First-principles data

rev-vdW-DF2//r2SCAN+rVV10 predicts that the reaction [C4H9S]* + InMe3 → Me* + [C4H9S]InMe2* (InMe3 = trimethylindium) at a full inhibitor layer of butanethiol (bound by BuSH → C4H9S* + ½ H2; 5.9 per nm²), less one molecule per cell, on bare Mo(110) (1.54 nm² cell) (remark: not checked against measurements; other bonds change too; the separated products may be too high) has a ΔE_rxn (separated reactants → separated products) of 1.45 eV. rev-vdW-DF2//r2SCAN+rVV10 predicts that the etch step *IrF5 + *F → IrF6(g) (the Ir is an adatom, and takes F from the terrace) on Ir(111) with a terrace F density of 1.0 per nm² (in-plane supercell area: 1.02 nm2) (remark: not checked against measurements; the open-shell product is less sure) has a reaction energy including product desorption of 2.74 eV and an E_des (from the most stable adsorbed form found) of 2.18 eV. r2SCAN+rVV10 predicts that the reaction Mo(MeCp)(CO)2(NO) → O* + C8H7MoNO2* (Mo(MeCp)(CO)2(NO) = dicarbonyl(methylcyclopentadienyl)(nitrosyl)molybdenum) on bare TiN(100) surface (1.16 nm² periodic slab model) (remark: not checked against measurements) has a reaction energy with the products still adsorbed and the surface annealed, referenced to the separated reactants of -4.46 eV. optB88-vdW//rev-vdW-DF2 gives Al(CH₃O)Cl₂* → AlCl₂* + CH₃O* on Al-terminated Al₃Ta(110) (remark: this method puts whole depositions too far uphill) a reaction energy with each species adsorbed separately of 0.84 eV.